When the gas-phase reaction TaCl4(OSiMe3) → TaCl4 + OSiMe3 is calculated with a collision-limit estimate on PBE0-D3(BJ) (remark: not checked against measurements), the upper limit of log10 k∞ (k∞ in s⁻¹) at 200 °C is -30.6, the upper limit of log10 k∞ (k∞ in s⁻¹) at 300 °C is -21.8 and the upper limit of log10 k∞ (k∞ in s⁻¹) at 400 °C is -15.6.
When thermal ALD of Ru on Ru(0001) from Ru(cymene)(chd), then O3, then H2 (doses: 10 Pa for 2 s then 100 Pa for 10 s then 100 Pa for 10 s, with 5 s purges, chd: 1,3-cyclohexadiene, cymene: p-cymene) is calculated with a mean-field microkinetic model on rev-vdW-DF2 (worse than guessing on published processes) (remark: this model missed its lab check; the model has no sink for the precursor's carbon, so any that stays limits growth; rests on which adsorbates are assumed to crowd each other; the precursor may go on decomposing, so the real window may end far lower; the film may be impure), the onset temperature of the ALD window in a scan from 50 to 400 °C is 175 °C.
When a free-standing (010) film of 6 cation layers cut from polar orthorhombic (Pca21) Hf0.5Zr0.5O2 (polar axis c, Hf and Zr in alternate planes, with 1 H2O taken up on each face per 27 Å² cell) is calculated with one-shot HSE06 on r2SCAN+rVV10 orbitals and geometries (remark: the same calculation in r2SCAN+rVV10 missed its lab check), the γ_surf (mean of both faces, relative to the crystal and free H2O at 0 K) is 0.78 J m⁻² and the adsorption energy per H2O relative to the bare film (negative if favorable) is -1.740 eV.
When an isolated pair of neutral Rb and Pt atoms (lowest electronic state found, relative to the separate atoms) is calculated with scalar-relativistic ωB97M-V (remark: not checked against measurements), the interaction energy at a separation of 0.35 Å is 9806.0 eV, the interaction energy at a separation of 0.4 Å is 6757.4 eV, the interaction energy at a separation of 0.45 Å is 4758.1 eV, the interaction energy at a separation of 0.5 Å is 3376.6 eV, the interaction energy at a separation of 0.6 Å is 1797.3 eV and the interaction energy at a separation of 0.7 Å is 1037.9 eV.
We ran r2SCAN meta-GGA on C at the Σ5 (001) twist grain boundary in fcc Rh (most stable interstitial site, one solute atom per 0.72 nm²) (remark: this method missed its lab check) and found that its E_seg relative to an interstitial site in bulk Rh (negative if bound) is -0.58 eV.
When a Zn atom (bonded to 4 O; 3.62 Å from the defect) at interstitial H (charge +1; as a hydroxyl; nearest metals Zn at 2.4 Å, In at 2.7 Å, In at 2.7 Å, In at 2.7 Å and Ga at 3.4 Å) in a-InGaZnO (In:Ga:Zn = 3:1:2) is calculated with HSE06 on r2SCAN geometries (remark: such values missed their lab check; a learned potential made the glass), the ⁶⁷Zn quadrupolar coupling constant C_Q is 20.2 MHz.
We ran r2SCAN meta-GGA on a Ga atom (bonded to 4 O and 1 H; to 4 O without the defect; 1.80 Å from the defect) at interstitial H (charge -1; as H on metal; nearest metals Zn at 1.6 Å, Ga at 1.8 Å, Zn at 2.8 Å, Zn at 2.9 Å and Ga at 2.9 Å) in amorphous In-Ga-Zn oxide (In:Ga:Zn = 1:3:2) (remark: not checked against measurements; a learned potential made the glass; usually not the lowest form at this charge; without the cell's charged background, about 0.2 eV higher per unit of positive charge; with the core hole its sign may differ) and found that its initial-state chemical shift of the Ga 1s binding energy from its mean in the defect-free film is -0.23 eV and its initial-state Ga 1s core-level binding energy shift relative to the same atom in the defect-free structure is -0.08 eV.
We ran DFT (PBEsol) on hexagonal Co (space group P6_3/mmc) (in compression along [10-10], other stresses relaxed) and found that its compressive load per unit instantaneous area at 0.8% axial shortening is 2.61 GPa, its compressive load per unit instantaneous area at 2% axial shortening is 6.57 GPa, its compressive load per unit instantaneous area at 4% axial shortening is 13.2 GPa, its compressive load per unit instantaneous area at 6% axial shortening is 19.6 GPa, its compressive load per unit instantaneous area at 8% axial shortening is 23.8 GPa and its compressive load per unit instantaneous area at 8.4% axial shortening is 24.0 GPa.